Computed values

* orthorhombic barium strontium titanium oxide Ba₅SrTiO₈ (Immm, #71): DFT-HSE06 m_h* (harmonic average over directions) 1.070 m_e
* orthorhombic Zr₂VMo₂Ir intermetallic (Cmcm, #63): vdW-DF-C09 DOS near E_F (about ±0.4 eV) 0.852 states/eV per atom